DFT results

| formula | symmetry | system | theory | remark | result |
|---|---|---|---|---|---|
| Lu₃ScO₆ | R3̄ | Scᵢ, at the allowed chemical potentials that minimize its formation energy | r2SCAN with HSE06 band edges | - | E_f(q = +1, E_F = E_VBM) -1.29 eV |
| MgFe₂Al₉ | P6/mmm | - | r2SCAN with spin–orbit coupling | - | orbital contribution to the Fe magnetic moment with spins oriented along the c axis 0.019 Bohr magnetons; Fe orbital moment for magnetization along the a axis 0.021 Bohr magnetons |
| La3GaSi2 | Pnma | - | r2SCAN | - | T_N 123 K; paramagnetic Curie temperature θ_p 189 K |
| ordered Hf₀.₅Zr₀.₅AuGe₂ | P4mm | recoil-free γ-ray resonance absorption by gold-197 | r2SCAN | - | quadrupole splitting ΔE_Q of Au 0.72 mm/s; zz component of the Au electric-field-gradient tensor in its principal axis system 6.74 ×10²¹ V/m²; asymmetry parameter η of the Au EFG tensor 0.01 |
| Ba₂YGaS₅ | P1̄ | valence-band holes | HSE06 with spin–orbit coupling | - | maximum S²σ/τ at 900 K 18 ×10¹⁰ W/(m K² s) |
| rock-salt MgO | - | Sc_Mg, at the allowed chemical potentials that minimize its formation energy | r2SCAN with HSE06 band edges | further charges may be stable | defect formation energy at mid-gap -0.93 eV |
| CaB₂S₄ | Pbcn | at T = 300 K | r2SCAN | - | ω at 50% κ_ph accumulation 142 1/cm |
| Sc5Ir2Au2 | Cmce | 197Au Mössbauer spectrum | r2SCAN | - | quadrupole splitting ΔE_Q of Au -1.79 mm/s; zz component of the Au electric-field-gradient tensor in its principal axis system -16.8 ×10²¹ V/m²; asymmetry parameter η of the Au EFG tensor 0.20 |
| LaIrPdGe₂ | P4/nmm | - | r2SCAN | - | zz component of the Ir electric-field-gradient tensor in its principal axis system -0.02 ×10²¹ V/m² |
| K₃IrO₅ | P3₁21 | - | r2SCAN | - | zz component of the Ir electric-field-gradient tensor in its principal axis system -71.0 ×10²¹ V/m²; asymmetry parameter η of the Ir EFG tensor 0.06; Ir quadrupolar coupling constant C_Q (absolute value) 1400 MHz; frequency of the uppermost Ir NQR line 701 MHz |
| MnPtZnGa | I4̄m2 | - | r2SCAN | - | zz component of the Pt electric-field-gradient tensor in its principal axis system 12.7 ×10²¹ V/m²; asymmetry parameter η of the Pt EFG tensor 0.00 |
| MnPtF₆ | R3̄ | - | r2SCAN with spin–orbit coupling | - | orbital moment per Mn atom for M ∥ [−0.13 0.26 1] -0.004 Bohr magnetons; orbital moment per Mn atom for M ∥ [−0.13 1 −0.05] -0.003 Bohr magnetons |
| Bi₃InS₆ | R3m | valence-band holes | HSE06 with spin–orbit coupling | - | thermoelectric power (TEP) at 900 K with doping of 1e+18 per cubic centimetre 290 μV/K |
| EuNbF₆ | R3̄m | - | r2SCAN+U | - | Curie temperature 13 K; mean-field estimate of the ordering temperature 18 K; paramagnetic Curie temperature θ_p 5.4 K; magnon energy bandwidth 9.8 meV; spin-wave stiffness 7.6 meV Å²; exchange stiffness 0.15 pJ/m |
| Sr₂NiPtAl₄ | Amm2 | - | r2SCAN | - | zz component of the Pt electric-field-gradient tensor in its principal axis system 22.3 ×10²¹ V/m²; asymmetry parameter η of the Pt EFG tensor 0.04 |
| La₂Ag₃Au₂ | C2/m | recoil-free γ-ray resonance absorption by gold-197 | r2SCAN | - | quadrupole splitting ΔE_Q of Au 2.32 mm/s; zz component of the Au electric-field-gradient tensor in its principal axis system 21.7 ×10²¹ V/m²; asymmetry parameter η of the Au EFG tensor 0.23 |
| V₂Ni₃Si | R3̄m | - | r2SCAN with spin–orbit coupling | - | magnetocrystalline anisotropy energy per unit volume 0.17 MJ/m³; MAE 0.037 meV per magnetic atom |
| PdIr₂O₆ | P321 | - | r2SCAN | - | net spin moment with SOC 0.37 μB per formula unit |
| BaSb₂O₆ | P3̄1m | La_Ba, at the allowed chemical potentials that minimize its formation energy | r2SCAN with HSE06 band edges | further charges may be stable | defect formation energy at mid-gap -0.61 eV |
| VCoPdPt | I4̄m2 | - | r2SCAN | - | zz component of the Pt electric-field-gradient tensor in its principal axis system 0.62 ×10²¹ V/m²; asymmetry parameter η of the Pt EFG tensor 0.00 |
| Sc₆FeIr₅ | Immm | - | r2SCAN | - | largest sphere-integrated spin magnetisation 2.41 Bohr magnetons |
| Mn₂NiAuN | P4/mmm | - | r2SCAN with spin–orbit coupling | - | magnetocrystalline anisotropy energy per unit volume 0.37 MJ/m³ |
| AuGaSe₂ | I4̄2m | - | r2SCAN+rVV10 | - | zz component of the Au electric-field-gradient tensor in its principal axis system -50.3 ×10²¹ V/m²; asymmetry parameter η of the Au EFG tensor 0.55; Au quadrupolar coupling constant C_Q (absolute value) 666 MHz; frequency of the uppermost Au NQR line 349 MHz |
| CrZnAl₂ | I4̄m2 | - | r2SCAN with spin–orbit coupling | - | magnetocrystalline anisotropy energy per unit volume -0.10 MJ/m³; MAE -0.038 meV per magnetic atom |
| I4/mmm Bi₂O₂Se(103)/F4̄3m ZnS(110) heterointerface | - | - | r2SCAN+rVV10 with HSE06 band edges | - | conduction-band edge of the film above that of the substrate -1.93 eV |
| Sr₂MgBiSb | Cmc2₁ | - | r2SCAN+rVV10 and r2SCAN | - | polaron mass for holes 0.64 m₀ |
| Sr₂Hf₃O₈ | C2/m | Nb_Hf, Wyck. 4h, x/a = 0, y/b = 0.26, z/c = 0.5 | r2SCAN with HSE06 band edges | - | zero-phonon line (ZPL) for hole capture at q = 0 4.22 eV; d_FC (hole capture, initial charge state 0) 1.24 eV; average phonon energy ⟨ħω⟩ for hole trapping at a defect of charge 0 67 meV; lower bound on the Huang–Rhys factor S for hole capture in charge state 0 18.4; classical activation energy for non-radiative capture of a hole by the defect with charge 0 1.79 eV; free-to-bound emission peak (radiative hole capture, initial q = 0) 2.98 eV |
| Ag₃SbSe₂S₂ | C2 | N_Se | HSE06 | - | ε(0/-) − E_v 0.45 eV; E_c − ε(0/-) 0.63 eV |
| CaLa₃Ir₂ | Ibam | - | r2SCAN | - | Ir quadrupolar coupling constant C_Q (absolute value) 169 MHz; frequency of the uppermost Ir NQR line 87.7 MHz |
| Ba₃Ti₂O₇ | Fmm2 | Nb_Ti, at the allowed chemical potentials that minimize its formation energy | r2SCAN with HSE06 band edges | further charges may be stable | E_f(q = +1, E_F = E_VBM) -3.28 eV |
| Ba2AuS | Pmmn | 197Au Mössbauer spectrum | r2SCAN+rVV10 | - | quadrupole splitting ΔE_Q of Au 1.23 mm/s; zz component of the Au electric-field-gradient tensor in its principal axis system 11.1 ×10²¹ V/m²; asymmetry parameter η of the Au EFG tensor 0.51 |
| CaBi₂Te₄ | R3̄m | - | HSE06 with spin–orbit coupling | - | intrinsic S_cc(900 K) 18 μV/K |